## zinc-blende GaAs, substitutional Fe on the Ga site (Fe_Ga), total magnetic moment 5 μB for q = 0 and 4 μB for q = -1
r2SCAN + one-dimensional multiphonon theory with HSE06 coupling results
remark: other routes probably dominate; such values missed their lab check badly, and real capture can be far faster
electron trapping cross-section at 300 K, direct multiphonon mechanism, trap charge 0 before capture: 6.2e-23 cm²
direct nonradiative multiphonon hole capture cross section at T = 300 K, initial charge state -1: 1.1e-21 cm²

## Si on the Mo site at the coincidence interface between the (110) face of tetragonal MoSi2 and two graphene layers, 4:13 surface-cell matching with a 13.9° twist, graphene strained in plane by 2.1% and 1.8%, one antisite per 0.71 nm²
r2SCAN+rVV10 results
remark: not checked against measurements; an idealized interface, with no sites tried inside the graphene
energy of the solute at its most stable segregation site minus that on a substitutional site in bulk MoSi2: -4.10 eV

## single Nb adatom on α-cristobalite SiO2(101) with 2.4 OSiMe3 and 2.4 OH per nm², non-reacted adsorption configuration
GGA-PBEsol results
remark: the same calculation in r2SCAN+rVV10 missed its lab check; an atom lies within the surface; rests on an intact structure that is metastable against reacting with the surface; the program warned about an electronic state
atomic binding energy to the surface, referenced to the atom in vacuum (positive if bound): 0.94 eV

## V_Si near the Si2N2O/Si(001) interface, 7.8 Å inside the Si as measured from interface 1, site with 4 bonds to Si, EF = 0 (VBM of Si), relative to elemental Si
r²SCAN results
remark: one site in one model; a nearby site is lower; a lower state of another sort isn't counted; not checked against measurements
ΔEf, charge state +2: 4.10 eV
ΔEf, charge state +1: 3.85 eV
ΔEf, charge state 0: 3.76 eV
ΔEf, charge state -1: 4.27 eV
ΔEf, charge state -2: 5.05 eV

## Ru(0001) fully covered with fcc-site H, N atom (in a molecule with no bond to the surface; bonded to 2 N) of intact adsorbed benzotriazole, coverage = 0.99/nm2
PBEsol ΔSCF on r2SCAN+rVV10 geometries results
remark: its lab check passed, but had no case like this; a charge-transfer final state, so the main line may lie higher
N 1s binding energy (referenced to the Fermi level, calibrated to one measured line): 399.65 eV

## a-In–Ga–Zn–O with cation ratio In:Ga:Zn = 1:4:1, O atom (bonded to 2 In and 1 Ga; 2.82 Å from the defect) at an O vacancy holding one H (charge -1; as H on metal; the missing O was bonded to 3 Ga; nearest metals Ga at 1.7 Å, Ga at 1.7 Å, Ga at 1.7 Å, Ga at 3.5 Å and Ga at 3.7 Å)
LAK on r2SCAN geometries results
remark: such values missed their lab check; a learned potential made the glass; metals trap two of the electrons, and in HSE06 such forms are almost never as stable as charge +1
NQCC C_Q for ¹⁷O: 4.82 MHz

## (V_S + 2F) defect near the interface of amorphous HfO2 with a MoS2 monolayer, 1.5 Å from interface 1, on the MoS2 monolayer side
r2SCAN+rVV10 results
remark: one site in one model; not checked against measurements
E_pass with F2 molecules, EF at midgap of monolayer MoS2, negative means exothermic: -7.40 eV
passivation reaction energy (negative if exothermic) from 2 HF, releasing H2 (Fermi level at mid-gap of monolayer MoS2): -1.77 eV

## amorphous In-Zn oxide (In:Zn = 1:5), O atom (bonded to 1 In and 3 Zn; 2.74 Å from the defect) at an O vacancy with one H 2.3 Å away (charge -1; as H on metal; the missing O was bonded to 1 In and 4 Zn; the metals nearest to the vacant site are Zn at 1.5 Å, Zn at 1.7 Å, Zn at 2.0 Å, Zn at 2.4 Å and In at 2.4 Å)
LAK on r2SCAN geometries results
remark: such values missed their lab check; a learned potential made the glass; it may ionize in a larger cell; metals trap two of the electrons, and in HSE06 such forms are almost never as stable as charge +1
NQCC C_Q for ¹⁷O: 1.64 MHz

## gaseous CF2Cl, name: chlorodifluoromethyl radical
binary-encounter-Bethe (BEB) theory on G0W0 levels//ωB97X-D3(BJ) results
remark: not checked against measurements
electron energy at the peak of the ionisation cross section: 94 eV

## bare β-Ga2O3(010), Al atom (in C4H10Al; bonded to 2 C, and to 2 O of the surface) of reacted AlEt3 (split into C4H10Al (on Ga and O) and C2H5 (on Ga)), coverage 0.73 per nm²
PBEsol ΔSCF on r2SCAN+rVV10 geometries results
remark: its lab check passed, but had no case like this; the surface is metastable, as it has a lower form; its calibration, in a metal, may not carry over; other products may be lower
Al 2p3/2 binding energy (referenced to the vacuum level of the adsorbate-free surface, calibrated to one measured line): 79.75 eV

## amorphous In-Ga mixed oxide with a molar In-to-Ga ratio of 1:2, O atom (bonded to 1 In and 2 Ga at 1.85 to 2.17 Å), quenched, defect-free, sample ID 4
LAK on r2SCAN geometries results
remark: such values missed their lab check; a learned potential made the glass
NQCC C_Q for ¹⁷O: 4.81 MHz

## amorphous InGaZnO4 of low density (5.53 g/cm³), O atom (neighbours Ga at 1.84 Å (which has 4 O), Zn at 2.04 Å (5 O), In at 2.15 Å (5 O), In at 2.50 Å (5 O); 2.38 Å from the defect) at an O vacancy with one H 4.3 Å away (charge +1; as H on metal; the missing O was bonded to 3 Ga and 1 Zn; the metals nearest to the vacant site are Ga at 2.1 Å, Zn at 2.2 Å, Ga at 2.4 Å, Ga at 2.5 Å and Ga at 3.1 Å)
LAK on r2SCAN geometries results
remark: such values missed their lab check; a learned potential made the glass; the structure isn't a minimum in HSE06
NQCC C_Q for ¹⁷O: 3.36 MHz
η (EFG): 0.68

## missing As atom near the interface of a HfO2 film on GaAs(110), interface 1 (HfO2 on the upper (110) face of GaAs), 0.9 Å into GaAs, bonded to 3 Ga + 1 Hf
TASK results
remark: one site in one model; includes a wider rearrangement of the stack; the defect moves or rebonds away from this site; not converged with the cell's size; the same calculation in HSE06 missed its lab check
effective correlation energy U (negative for negative-U behavior), charge state -1: 0.51 eV
effective correlation energy U (negative for negative-U behavior), charge state -2: -0.27 eV

## pristine Mo(110) slab, band of the C-C stretch of CH3 bonded to C (mixed with the C-C stretch of C bonded to three C and Ru; the lower in wavenumber of 2 such; one mode per cell) at the reacting site after the step Ru(dmbd)(CO)3 → Ru(dmbd)(CO)2* + CO* (dmbd = 2,3-dimethylbutadiene), cell area 1.1 nm²
GGA-PBEsol results
remark: the product may have lower forms
mean bond length ⟨r⟩ of the stretching bonds: 1.495 angstrom

## bare β-Si3N4(0001), reaction ZrCl4 → ZrCl3* + Cl* (dissociative adsorption), 1.50 nm² supercell
RPBE//r2SCAN+rVV10 results
remark: not checked against measurements
binding energy of the reactant to the surface (negative if bound): -3.44 eV
reaction energy from the separated reactants to the product, at the best site found: -3.70 eV

## Al3Pd2 (space group P-3m1, trigonal), free-standing (10-10) nanofilm (thickness 0.44 nm), 4-layer slab, Al-terminated on both sides
PBEsol on rescaled r2SCAN geometries results
remark: this method missed its lab check on elements' work functions
work function Φ: 4.24 eV

## a Si dangling bond (backed by three C) with N in place of the Si near the interface of SiO2 on the polar faces of 4H-SiC (model 2), 0.8 Å into the 4H-SiC from interface 1, the Si face, (0001), of 4H-SiC against SiO2
r²SCAN results
remark: one site in one model; the same calculation in HSE06 missed its lab check
E(+1/0) − EV in terms of the 4H-SiC valence band edge: 0.46 eV

## GaAlSb2 (space group P-4m2), Ru on Al's site, an ordered alloy, in the growth that favours it most, with chemical potentials relative to the elements of -1.3 eV for Ru and -0.48 eV for Al
r2SCAN+rVV10 with HSE06 band edges results
remark: not checked against measurements
defect formation energy at the valence band maximum (q = +1): 2.60 eV
defect formation energy at the valence band maximum (q = 0): 3.17 eV
defect formation energy at the valence band maximum (q = -1): 4.05 eV
defect formation energy at the valence band maximum (q = -2): 5.22 eV
defect formation energy at the valence band maximum (q = -3): 7.05 eV
ΔHf (EF = E_VBM + Eg/2): 3.15 eV

## Si diffusion along the coincidence interface of Mo(001) with TiN(001), near-coincidence 8:9 cell, rotated through 45°, TiN layer under -0.7% and -0.7% in-plane strain
GGA-PBEsol results
remark: the same calculation in r2SCAN missed its lab check; an idealized interface
energy penalty for substitutional occupancy by Si relative to its most stable state there: 0.00 eV
ΔE(Si_Mo–V_Mo) vs. the lowest-energy Si configuration there: 0.87 eV
energy difference between the Si interstitial or interstitialcy and the most stable state of Si there: 1.57 eV

## a shorted capacitor of polar (Pca21) HfO2 (001) between Mo(110) electrodes, 8 cation planes thick, bcc Mo strained to fit the film, abrupt single-domain model, polarization counted from cubic fluorite, with 1/2 H added for each outermost cation at its top interface, polarized away from the top interface, at the interface that the polarization points toward
r2SCAN+rVV10 results
remark: not checked against measurements
interfacial separation (outermost film cations to first electrode plane): 2.57 angstrom
buckling of the first electrode layer: 0.38 angstrom
net Bader charge on the half of the electrode adjacent to the interface: -0.29 e/nm²
average net Bader charge of the outermost O in the film: -1.26 e
maximum vertical offset Δz of the film's O from its outermost cations (positive toward the electrode): 0.84 angstrom

## monoclinic ZrO2 (space group P21/c), Mn on Zr's site, charge -1, spin 2, about C1 symmetry, nucleus: O with 2 Zr at 2.00 to 2.08 Å and 1 Mn at 2.18 Å, 2.18 Å from the atom with the most spin
DD-PBE0 on HSE06 geometries results
isotropic part of the ¹⁷O hyperfine tensor: -12.9 MHz
anisotropic part b of the ¹⁷O hyperfine interaction (A∥ = a_iso + 2b): -1.89 MHz
¹⁷O quadrupole coupling constant: -1.15 MHz
integrated spin magnetization in the atom's Voronoi volume: 0.060 electrons

## hydroxylated (001) surface of monoclinic HfO2 with 7.6 bridging OH groups per nm², intact adsorbed N2O, coverage = 0.95/nm2
r2SCAN on r2SCAN+rVV10 geometries results
ΔVL on adsorption with respect to the adsorbate-free substrate: -0.31 eV

## wurtzite AlN (space group P63mc), Cd on Al's site, charge 0, spin 1/2, about C3v symmetry, nucleus: Al with 4 N at 1.87 to 1.90 Å, 1.9 Å from the atom with the most spin, mean of 3 alike
HSE results
remark: the isotropic part lacks core polarization
isotropic hyperfine parameter a for ²⁷Al: -22.3 MHz
b(²⁷Al) = (A∥ − A_iso)/2: 0.75 MHz

## isolated slab with 6 metal-atom layers built from bulk P21/c ZrO2 in the (111) orientation, bare film, 1 Zr replaced by Ge per 49 Å², dopants one cation layer below the surface
r2SCAN+rVV10 results
remark: not checked against measurements; the k-mesh can miss a band edge
E_vac − E_VBM at the surface closest to the dopants: 7.10 eV
E_vac − E_VBM at the far surface: 6.97 eV
EEA at the dopant-side face: 3.04 eV
E_vac − E_CBM at the far surface: 2.91 eV
calculated band gap (counting any surface states): 4.05 eV